{"compound": "ilmenite-type ZnSnO3", "space_group": "R-3", "method": "WC", "average volume per atom [A^3/atom]": 12}
{"compound": "ZrMoCN", "space_group": "R3m", "method": "WC", "remark": "doubtful: it includes the strain energy of another functional's geometry", "ΔEf [eV per atom]": -1.0}
{"compound": "C24H22N2O4", "space_group": "P-1", "system": "at 1.5 GPa", "method": "HSE06+D3(BJ)", "effective mass of electrons [m₀]": 1.51}
{"compound": "Ti3VCrN5", "space_group": "R3m", "system": "+1% biaxial strain in the (0001) plane", "method": "DFT (r2SCAN)", "mean density of states in a window of roughly ±0.2 eV centred on EF [states/eV per atom]": 0.470, "spin polarisation near the Fermi level [%]": 19.51, "largest local spin magnetic moment μ_spin [μB]": 2.422}